Computed values

Formula  Space group  Case  Functional  Remark  Result
Si (silicon)  Fd-3m, cubic  ordered alloy formed by replacing 1 out of every 32 Si atoms with Sn, modeled as electrically neutral Si₃₁Sn in a I-43m cell  r2SCAN  good to about 1 Å³  volume change per Sn atom (from the pure host) 12.0 Å³
zircon (ZrSiO₄)  -  (F_O + La_Zr) complex, charge +1, spin 1/2, about C1 symmetry, nucleus: O with 1 Si at 1.60 Å, 1 Zr at 2.14 Å and 1 La at 2.45 Å, 2.43 Å from the atom with the most spin  r²SCAN on HSE06 geometries  the defect's images may have set the spin's place; in a test radical the isotropic part was over 25% off the all-electron value  isotropic ¹⁷O hyperfine coupling a -9.75 MHz; axial ¹⁷O hyperfine coupling b (A∥ = a + 2b) -16.9 MHz
reaction 5 Mo(CO)6(g) + 3/2 Si2Cl6(g) + 9/2 H2(g) → Mo5Si3(s) + 30 CO(g) + 9 HCl(g)  -  -  r²SCAN+rVV10//rev-vdW-DF2  this method missed its lab check, putting depositions too far uphill  electronic reaction energy 29.84 eV; reaction free energy with each gas at 1 bar (200 °C) 8.89 eV; reaction free energy with each gas at 1 bar (300 °C) 4.88 eV; reaction free energy with each gas at 1 bar (400 °C) 0.93 eV
beta-silicon nitride  -  (C_Si + C_Si) complex, N↑ − N↓ equivalent to 1 μB at q = +1 and 0 μB at q = 0, higher-lying local minimum at q = +1  HSE06 + one-dimensional multiphonon theory  the pair isn't bound at some charges; such values missed their lab check badly, and real capture can be far faster  direct multiphonon capture cross-section at 300 K (hole capture at charge 0) 2.6e-14 cm²; direct multiphonon capture cross-section at 150 K (hole capture at charge 0) 3.8e-14 cm²; direct multiphonon capture cross-section at 450 K (hole capture at charge 0) 1.9e-14 cm²; direct multiphonon capture coefficient at 300 K (hole capture at charge 0) 3e-07 cm³/s; activation energy of the capture cross-section near 300 K (hole capture at charge 0) -0.02 eV
oxidation of SiF₃-H at its Si-H bond by H₂O₂ with F⁻ ions in aqueous solution  -  microsolvated by 3 additional waters, 1 M etchant with its components preassociated, oxidation via a stepwise route  PBE0-D3(BJ)/SMD//B3LYP-D4  this method missed its lab check; no saddle was found, so a constrained structure stands in for it  Gibbs energy of the first transition state relative to the separated reactants (Si-O forms, 25 °C) 24.1 kJ/mol
Au  Fm-3m  dissolved Cu  r2SCAN  this method missed its lab check on differences between solutes  equilibrium activation energy of diffusion by vacancies, from its most stable site 0.93 eV
solid Ti(C10H24N2P)2(NMe2)2 (C10H24N2P has SMILES CN(C)P(=[N-])(C(C)(C)C)C(C)(C)C)  -  molecular crystal, space group P21/c, 4 formula units per primitive cell  r²SCAN+rVV10//rev-vdW-DF2  the same calculation in rev-vdW-DF2 missed its lab check on differences between like compounds  static sublimation energy (no vibrations) 154.3 kJ/mol; sublimation enthalpy at 298 K (estimated as the static energy minus 2RT) 149.3 kJ/mol
aqueous cleavage of the Si-O bond of Si-OH at a bridgehead of the cage Si(OSiH2O)3SiH (a cluster model of SiO2) by H3PO4  -  plus 3 explicit H2O, etchant conc. 1 M, proceeding associatively  ωB97M-V/SMD//B3LYP-D4  this method missed its lab check  electronic energy of the product complex relative to the separated reactants -49.9 kJ/mol
clean Pt(111)  -  Si atom (in Cl2Si; bonded to 2 Cl, and to 2 Pt of the surface) of reacted SiH2Cl2 (split into Cl2Si (on Pt) and 2 × H (on Pt)), adsorbed at a surface density of 0.94 × 10¹⁴ per cm²  PBEsol ΔSCF on r²SCAN+rVV10 geometries  its lab check passed, but had no case like this; other products may be lower  core-level Si 2p3/2 binding energy (from the Fermi level, calibrated to one measured line) 100.80 eV
cubic Y2O3  Ia-3  Ge on Y's site next to Hf on Y's site, charge -1, spin 1/2, on the Y site with 6 O at a mean 2.28 Å and the Y site with 6 O at a mean 2.28 Å, about C1 symmetry, nucleus: O with 1 Hf at 2.05 Å and 2 Y at 2.26 to 2.27 Å, 3.18 Å from the atom with the most spin  PBEsol on HSE06 geometries  the sign means little, as η is near 1  quadrupole coupling eQVzz/h of ¹⁷O 0.84 MHz
splitting of adsorbed SiHCl₃ into adsorbed SiHCl₂ and one Cl adatom on the Si-terminated (112) face of tetragonal MoSi₂ precovered with chlorine at an areal density of 8.1 atoms/nm²  -  in-plane cell area 1.24 nm²  harmonic transition-state theory on optB88-vdW//rev-vdW-DF2  the same calculation in rev-vdW-DF2 missed its lab check on clean surfaces' barriers; the surface itself rearranges; the layer has a lower arrangement that the search missed; the layer rearranges into a higher form than its reference, and a lower one may exist; may include a further rebuilding of the surface  log10 of the forward rate constant in s⁻¹ (200 °C) -17.6; log10 of the forward rate constant in s⁻¹ (300 °C) -12.4; log10 of the forward rate constant in s⁻¹ (400 °C) -8.8
monoclinic zirconia  P2₁/c, monoclinic  Cᵢ, N↑ − N↓ equivalent to 1 μB at q = +3 and 0 μB at q = +2, higher-lying local minimum at q = +2  HSE06 + one-dimensional multiphonon theory  one charge is never the lowest (negative U); the host also self-traps holes; the repulsion is overstated; such values missed their lab check badly, and real capture can be far faster  direct multiphonon capture cross-section at 300 K (hole capture at charge +2) 4.9e-20 cm²; direct multiphonon capture cross-section at 150 K (hole capture at charge +2) 1.4e-21 cm²; direct multiphonon capture cross-section at 450 K (hole capture at charge +2) 3.2e-19 cm²; direct multiphonon capture coefficient at 300 K (hole capture at charge +2) 3.1e-13 cm³/s; activation energy of the capture cross-section near 300 K (hole capture at charge +2) 0.13 eV
aqueous cleavage of the Si-C bond of Si(OH)2-CH2 in the ring Si(OH)2CH2(SiH2CH2)2 (a cluster model of SiC or SiCO) by HF  -  plus 3 explicit H2O, etchant conc. 1 M, proceeding associatively  ωB97M-V/C-PCM//B3LYP-D4  this method missed its lab check; the change with temperature is unreliable; a lower path may exist  log10 of the Eyring rate per bond in s⁻¹ (80 °C, 1 mol/L of etchant) -14.5
4H-SiC with a nitrided SiO₂ dielectric on its polar faces  -  Si atom (bonded to 4 O at 1.59 to 1.68 Å; 2.5 Å from the defect's centre; 3.0 Å into the amorphous SiO2 from the interface at the C face (000-1) of 4H-SiC) at an O vacancy (charge +2; 5.4 Å into the amorphous SiO2 from the interface at the C face (000-1) of 4H-SiC) in a stack  HSE06  one small model of the interface; not converged with the cell's size  intrinsic-atomic-orbital (IAO) charge of Si (ground state) 1.81 e
Al3Ir  P63/mmc  free-standing 1.94 nm thick (10-10) film, 16 atomic layers, both faces Al-terminated, 300 K, current along [0001]  r2SCAN  not checked against measurements; partly reconstructed from the ideal cut  ballistic conductance per width 4.44 G₀/nm; ballistic conductance per cross-sectional area 0.177 ×10¹⁵ S/m²; ratio to the bulk's ballistic conductance per area 0.532; ratio to the bulk's conductivity (at the same constant relaxation time) 0.381
B-Nb2O5  C2/c  interstitial W  HSE06  -  distance from the W atom to its nearest neighbour, O (charge +2) 1.95 Å; distance from the W atom to its nearest neighbour, O (charge 0) 2.05 Å
bilayer of MoSiGeN4 (N-Ge-N-Mo-N-Si-N from the bottom) on MoSi2N4 in AbBcBbA AbBcBbA stacking  -  site letters run upward, cations lowercase and anions uppercase, layers constrained to equal in-plane lattice constants  rev-vdW-DF2  not checked against measurements  energy relative to AbBcBbA BcCaCcB stacking 58.95 meV per unit cell; interlayer spacing between the facing atomic planes 3.434 Å; electrostatic potential step (vacuum above minus below) 559.9 mV
monoclinic hafnium oxide  -  (Ba_Hf + Ta_Hf) complex, charge -2, spin 1/2, about C1 symmetry, nucleus: O with 1 Hf at 1.99 Å, 1 Ta at 1.99 Å and 1 Ba at 2.55 Å, 1.99 Å from the atom with the most spin  HSE06  -  net p spin on the atom (in its PAW sphere) 0.003 electrons
α-quartz SiO₂(0001) with 9.7 F per nm², after replacing 0.7 O per nm² by 2 F each  -  removal of one surface atom as SiF4(g), surface area of 1.44 nm² per cell  r²SCAN+rVV10  not checked against measurements; an upper bound  removal energy (at the easiest site found, with any ligands taken from the surface) 2.93 eV
Sc₂O₃ (bulk)  Ia-3  etch reaction 1/2 Sc2O3(s) + 3 CH3COOH(g) → Sc(CH3COO)3(g) + 1.5 H2O(g)  r²SCAN+rVV10  -  overall reaction energy per atom removed 0.56 eV
w-aluminum nitride  -  (Ga_Al + Nᵢ) complex, charge +2, spin 1/2, about C1 symmetry, nucleus: Al with 5 N at 1.85 to 2.27 Å, 1.94 Å from the atom with the most spin  HSE06  -  quadrupole coupling eQVzz/h of ²⁷Al 17.8 MHz; field-gradient asymmetry η 0.21; net spin on the atom (in its Voronoi cell) 0.012 electrons; net p spin on the atom (in its PAW sphere) 0.003 electrons; net d spin on the atom (in its PAW sphere) 0.004 electrons
the gas-phase protolysis NbCp(CO)4 + HI → NbI(CO)4 + CpH  -  -  ωB97X-D3(BJ)  -  activation entropy at 298 K and 1 bar (from separated reactants, singlet path) -159.5 J/(mol K); zero-point contribution to the activation enthalpy (from separated reactants, singlet path) 1.3 kJ/mol
molybdenite (molybdenum disulfide)  P6₃/mmc, hexagonal  (N_S + Ti_Mo) complex, 2H polytype, at the measured lattice, charge -1, Cs symmetry, local vibrational mode: the highest of 5  r2SCAN  -  isotope shift of the harmonic wavenumber (¹⁵N in place of ¹⁴N at the defect's N) -18.6 cm-1
(111) surface of germanium with every outermost atom terminated by a single hydrogen atom  -  etch step (*Ge)Ge(OH)3 + H2O(g) → *GeH + Ge(OH)4(g) (H2O breaking the last Ge-Ge back bond), simulation cell of 1.25 nm²  transition-state theory on HSE06-D3(BJ)//r²SCAN+rVV10  r2SCAN+rVV10 missed its lab check on barriers  log10 of the rate of crossing the barrier in s⁻¹ (from the gas at 1 Torr, per free site, 25 °C) -21.8; log10 of the rate of crossing the barrier in s⁻¹ (from the gas at 1 Torr, per free site, 250 °C) -11.7; log10 of the rate of crossing the barrier in s⁻¹ (from the gas at 1 Torr, per free site, 600 °C) -6.2; log10 of the rate constant of crossing the barrier in s⁻¹ (from the adsorbed state, 25 °C) -18.3; log10 of the rate constant of crossing the barrier in s⁻¹ (from the adsorbed state, 250 °C) -5.2; log10 of the rate constant of crossing the barrier in s⁻¹ (from the adsorbed state, 600 °C) 1.8